DFT results

RPBE//r2SCAN+rVV10 gives an inhibitor layer of iodoethane (bound by EtI → C2H5* + I*) on pristine TiN(100) (1.78 nm² cell) (remark: r2SCAN+rVV10 missed its lab check on layers' densities and losses; its electronic state is in doubt) a full-layer coverage, until sites run out or further molecules gain over 0.6 eV less than the first of 1.7 molecules per nm².